Co4NiAl3 (P4mm) | WC (remark: doubtful: it includes the strain energy of another functional's geometry) | energy of formation: -0.27 eV/atom
Co2Al2Sn (P-3m1) | WC (remark: doubtful: it includes the strain energy of another functional's geometry) | energy of formation: -0.33 eV/atom
Zr6W (R-3) | PBEsol | energy of formation: 0.06 eV/atom
NiCu2 (Cmmm) | PET-OMat-S (machine-learned potential) | energy of formation: 0.02 eV/atom
Ti2PdNiSi4 (Pm) | PET-OMat-S (machine-learned potential) | energy of formation: -0.46 eV/atom
BaAl2ZrO6 (I-42m) | MACE-MPA-0 (machine-learned potential) | energy of formation: -3.00 eV/atom
Cd3SnSe2Te2 (R3m) | PET-MAD-S 1.6 (machine-learned potential) | energy of formation: -0.47 eV/atom
Na3NbSe2Te2 (Fmm2) | r2SCAN+rVV10+SOC | energy of formation: -0.95 eV/atom